Calculated properties

According to DFT (r2SCAN), Hf2Ir2Sn [P4/mbm, No. 127] (remark: metallic, and in good metals electrons carry most of the heat) has a bulk over shear modulus of 2.52, a longitudinal sound speed of 4.25 km/s, a transverse sound speed of 2.16 km/s, a mean sound speed of 2.42 km/s, a Debye temperature of 272 K and a minimum lattice thermal conductivity of 0.68 W/(m K).
At the r²SCAN+U level, Fe6O5F7 [C2, No. 5] shows an electron density of states mass of 19 m_e, an effective density of conduction states at 300 K of 2.1e+21 per cm³, a distance to the next conduction band of its spin of 0.08 eV, a distance to the conduction bottom of the other spin of 0.07 eV, a hole density of states mass of 15 m_e and an effective density of valence states at 300 K of 1.5e+21 per cm³.
According to DFT (r2SCAN), Ca3CoC4 [C2/m] has an energy of formation of -0.1 eV/atom.
At the r²SCAN+rVV10 level, Ag2Bi2Al2S3Cl8 [P-62c, No. 190] shows an electrons per atom (filled shells, S 3p) of 4.7, a band centre from the valence band top (filled shells, S 3p) of -3.14 eV, an electrons per atom (filled shells, Cl 3p) of 5.5 and a band centre from the valence band top (filled shells, Cl 3p) of -3.35 eV.